DFT results

α-Al2O3 [R-3c], interstitial O next to interstitial O, charge +1, spin 1/2, about C1 symmetry by r²SCAN on HSE06 geometries → N↑ − N↓ summed over all Al atoms 0.00 electrons, N↑ − N↓ summed over all O atoms 1.00 electrons